Calculated properties

Q: What does r2SCAN give for Zn4SeS3 (R3m)?
A: The largest Pockels coefficient is 2.25 pm/V, the largest n3r is 30.2 pm/V and the largest n3r over the permittivity along the field is 3.45 pm/V.

Task: estimate the r2SCAN result for brownmillerite GaO<sub>5</sub>ScSr<sub>2</sub>.
Answer: largest Pockels coefficient 2.88 pm/V, largest n3r 20.2 pm/V and largest n3r over the permittivity along the field 0.97 pm/V

Task: estimate the r2SCAN result for monoclinic Al<sub>2</sub>O<sub>4</sub>Sr (P2<sub>1</sub>, monoclinic).
Answer: largest Pockels coefficient 1.04 pm/V, largest n3r 4.76 pm/V and largest n3r over the permittivity along the field 0.55 pm/V

Q: What does r2SCAN give for orthorhombic CaN<sub>4</sub>WZn<sub>2</sub> (Pmn2<sub>1</sub>, orthorhombic)?
A: The largest Pockels coefficient is 2.41 pm/V, the largest n3r is 33.7 pm/V and the largest n3r over the permittivity along the field is 2.69 pm/V.

Task: estimate the r²SCAN and r²SCAN+rVV10 result for monoclinic In<sub>2</sub>S<sub>3</sub> (Cm, monoclinic).
Answer: largest Pockels coefficient 20.1 pm/V, largest n3r 391 pm/V and largest n3r over the permittivity along the field 9.74 pm/V

Task: estimate the r2SCAN result for cubic AsNa<sub>3</sub>S<sub>3</sub> (P2<sub>1</sub>3, cubic).
Answer: largest Pockels coefficient 0.33 pm/V, largest n3r 2.79 pm/V, largest n3r over the permittivity along the field 0.28 pm/V and refractive index 2.037

Task: estimate the r²SCAN and r²SCAN+rVV10 result for AuInSe2 (I-42m).
Answer: largest Pockels coefficient 3.00 pm/V, largest n3r 53.5 pm/V and largest n3r over the permittivity along the field 5.10 pm/V

Q: What does r2SCAN give for tetragonal ordered Mg<sub>0.5</sub>Hg<sub>0.5</sub>SiAs<sub>2</sub> (I-4, tetragonal)?
A: The largest Pockels coefficient is 4.78 pm/V, the largest n3r is 188 pm/V and the largest n3r over the permittivity along the field is 12.9 pm/V.

Q: What does r2SCAN give for LaHfF7 (P21)?
A: The largest Pockels coefficient is 0.49 pm/V, the largest n3r is 1.58 pm/V and the largest n3r over the permittivity along the field is 0.20 pm/V.

Q: What does r2SCAN give for InTaO4 (Pnc2)?
A: The largest Pockels coefficient is 7.05 pm/V, the largest n3r is 65.4 pm/V and the largest n3r over the permittivity along the field is 4.06 pm/V.

Q: What does r²SCAN and r²SCAN+rVV10 give for BeSiSb2 (I-42d)?
A: The largest Pockels coefficient is 1.50 pm/V, the largest n3r is 63.1 pm/V and the largest n3r over the permittivity along the field is 5.08 pm/V.

Task: estimate the r²SCAN and r²SCAN+rVV10 result for monoclinic ordered GeSe<sub>0.5</sub>S<sub>1.5</sub> (Cm, monoclinic).
Answer: largest Pockels coefficient 0.54 pm/V, largest n3r 4.24 pm/V and largest n3r over the permittivity along the field 0.93 pm/V

Task: estimate the r2SCAN result for monoclinic Ga<sub>2</sub>S<sub>2</sub>Se<sub>2</sub>Zn (C2, monoclinic).
Answer: largest Pockels coefficient 3.40 pm/V, largest n3r 51.4 pm/V and largest n3r over the permittivity along the field 5.53 pm/V

Task: estimate the r2SCAN result for hexagonal Ba<sub>12</sub>Cl<sub>5</sub>F<sub>19</sub> (P-62m, hexagonal).
Answer: largest Pockels coefficient 0.15 pm/V, largest n3r 0.63 pm/V and largest n3r over the permittivity along the field 0.07 pm/V

Q: What does r²SCAN and r²SCAN+rVV10 give for orthorhombic Ca<sub>2</sub>Sb<sub>2</sub>Zn (Cmc2<sub>1</sub>, orthorhombic)?
A: The largest Pockels coefficient is 4.83 pm/V, the largest n3r is 173 pm/V and the largest n3r over the permittivity along the field is 8.38 pm/V.

Q: What does r2SCAN give for cubic Ca<sub>4</sub>N<sub>12</sub>P<sub>6</sub>S (I-43m, cubic)?
A: The largest Pockels coefficient is 0.99 pm/V, the largest n3r is 7.29 pm/V, the largest n3r over the permittivity along the field is 0.67 pm/V and the refractive index is 1.943.

Q: What does r²SCAN and r²SCAN+rVV10 give for trigonal FRhS (P3m1, trigonal)?
A: The largest Pockels coefficient is 5.66 pm/V, the largest n3r is 169 pm/V and the largest n3r over the permittivity along the field is 18.6 pm/V.

Q: What does r2SCAN give for Bi3O3(AsO4) (R3m)?
A: The largest Pockels coefficient is 11.2 pm/V, the largest n3r is 133 pm/V and the largest n3r over the permittivity along the field is 4.98 pm/V.

Q: What does r2SCAN give for YScGe2O7 (C2)?
A: The largest Pockels coefficient is 2.05 pm/V, the largest n3r is 13.0 pm/V and the largest n3r over the permittivity along the field is 1.24 pm/V.

Task: estimate the r2SCAN result for MgTiIrAl (F-43m).
Answer: largest Pockels coefficient 0.58 pm/V, largest n3r 48.1 pm/V, largest n3r over the permittivity along the field 1.32 pm/V and refractive index 4.354

Task: estimate the r2SCAN result for cubic Mg<sub>4</sub>N<sub>12</sub>P<sub>6</sub>Te (I-43m, cubic).
Answer: largest Pockels coefficient 0.94 pm/V, largest n3r 7.20 pm/V, largest n3r over the permittivity along the field 0.93 pm/V and refractive index 1.97

Q: What does r2SCAN give for rhombohedral Ag<sub>3</sub>F<sub>7</sub>Ti (R3m, rhombohedral)?
A: The largest Pockels coefficient is 4.54 pm/V, the largest n3r is 29.1 pm/V and the largest n3r over the permittivity along the field is 2.92 pm/V.

Q: What does r2SCAN give for Ba2Y3Si2O8F5 (Pba2)?
A: The largest Pockels coefficient is 1.11 pm/V, the largest n3r is 5.50 pm/V and the largest n3r over the permittivity along the field is 0.51 pm/V.

Q: What does r2SCAN give for rhombohedral HfO<sub>12</sub>P<sub>3</sub>Ta (R3c, rhombohedral)?
A: The largest Pockels coefficient is 1.36 pm/V, the largest n3r is 6.61 pm/V and the largest n3r over the permittivity along the field is 0.75 pm/V.